Simulation summary

hexagonal Sr4OI6 (space group P63mc, no. 186) | DFT-HSE06 | electronic permittivity: 3.88 | refractive index: 1.97 | birefringence: 0.001 | reflectance below the gap: 0.107 | electronic polarisability: 44.7 Å³ per formula unit
rhombohedral Sr2BiIn3O8 (space group R3m, no. 160) | DFT-r2SCAN | electronic permittivity: 4.14 | ionic permittivity: 6.02 | refractive index: 2.03 | birefringence: 0.047 | reflectance below the gap: 0.116 | electronic polarisability: 27.3 Å³ per formula unit
tetragonal TlAlF4 (space group I4/mcm, no. 140) | DFT-r2SCAN (remark: has imaginary modes) | electronic permittivity: 2.75 | refractive index: 1.66 | birefringence: 0.111 | reflectance below the gap: 0.061 | electronic polarisability: 7.24 Å³ per formula unit | highest polar longitudinal frequency: 757 cm-1
C5H11CoNO7S (space group P21) | r²SCAN+rVV10 and HSE06 | electronic permittivity: 2.60 | ionic permittivity: 1.64 | refractive index: 1.61 | birefringence: 0.053 | reflectance below the gap: 0.055 | electronic polarisability: 19.3 Å³ per formula unit